Simulation summary

According to r2SCAN meta-GGA, cubic BeMgK₂F₆ (Fm-3m, no. 225) has a total magnetic moment per atom of 0.00 μB per atom. At the r2SCAN+rVV10 level, monoclinic LuK₂SbSe₄ (P2/m, no. 10) shows a total magnetic moment per atom of 0.00 μB per atom. According to r2SCAN meta-GGA, cubic BeCo₂Ti (Fm-3m, no. 225) has a total magnetic moment per atom of 0.00 μB per atom. At the r2SCAN+D4 level, Li6NBr2F (Fm-3m) shows a total magnetic moment per atom of 0.00 μB per atom. At the r2SCAN+rVV10 level, orthorhombic HfCs₂SeS₂ (Cmcm, no. 63) shows a total magnetic moment per atom of 0.00 μB per atom. According to r2SCAN+rVV10, orthorhombic SnIF (Pmn2₁, no. 31) has a total magnetic moment per atom of 0.00 μB per atom. According to rev-vdW-DF2, tetragonal thallium fluoride (TlF) (I4₁/amd, no. 141) has a total magnetic moment per atom of 0.00 μB per atom. According to r2SCAN meta-GGA, Pd5InAl (P4/mmm) has a total magnetic moment per atom of 0.00 μB per atom.